{"formula": "Y2IrSi2", "sg": "C2/m, no. 12", "xc": "DFT-PBEsol", "lowest Γ-point phonon frequency excluding acoustic modes (imaginary reported as negative) [cm⁻¹]": 85.08}
{"formula": "BaSn2Te3", "sg": "Pmc21, no. 26", "xc": "PET-MAD-S 1.6 (machine-learned potential)", "lowest Γ-point phonon frequency excluding acoustic modes (imaginary reported as negative) [cm⁻¹]": 20.04}
{"formula": "Ti4InGeN2", "sg": "P-6m2", "xc": "PET-OMAD-S (machine-learned potential)", "lowest Γ-point phonon frequency excluding acoustic modes (imaginary reported as negative) [cm⁻¹]": 73.30}
{"formula": "Sc3AgIn2", "sg": "P-3m1, no. 164", "xc": "DFT-PBEsol", "lowest Γ-point phonon frequency excluding acoustic modes (imaginary reported as negative) [cm⁻¹]": 41.34}
{"formula": "RuRh2Co2Al5", "sg": "Cm, no. 8", "xc": "PET-OMat-S (machine-learned potential)", "lowest Γ-point phonon frequency excluding acoustic modes (imaginary reported as negative) [cm⁻¹]": 159.3}
{"formula": "ZnNbF6", "sg": "P312, no. 149", "xc": "DFT-PBEsol", "lowest Γ-point phonon frequency excluding acoustic modes (imaginary reported as negative) [cm⁻¹]": 107.2}
{"formula": "Sc2BiS", "sg": "R-3m, no. 166", "xc": "DFT-PBEsol", "lowest Γ-point phonon frequency excluding acoustic modes (imaginary reported as negative) [cm⁻¹]": 127.8}
{"formula": "Sc3Zn2Ga", "sg": "P-3m1, no. 164", "xc": "DFT-PBEsol", "lowest Γ-point phonon frequency excluding acoustic modes (imaginary reported as negative) [cm⁻¹]": 100.9}
{"formula": "LaAu2Zn2", "sg": "I4/mmm, no. 139", "xc": "DFT-PBEsol", "lowest Γ-point phonon frequency excluding acoustic modes (imaginary reported as negative) [cm⁻¹]": 56.23}
{"formula": "Ag2AlF5", "sg": "Immm, no. 71", "xc": "PET-MAD-S 1.6 (machine-learned potential)", "lowest Γ-point phonon frequency excluding acoustic modes (imaginary reported as negative) [cm⁻¹]": 80.14}
{"formula": "Hf2ZrNi", "sg": "P4/mmm, no. 123", "xc": "PET-OMat-S (machine-learned potential)", "lowest Γ-point phonon frequency excluding acoustic modes (imaginary reported as negative) [cm⁻¹]": 74.98}
{"formula": "ScTiNi", "sg": "P-62m, no. 189", "xc": "DFT-PBEsol", "lowest Γ-point phonon frequency excluding acoustic modes (imaginary reported as negative) [cm⁻¹]": 107.2}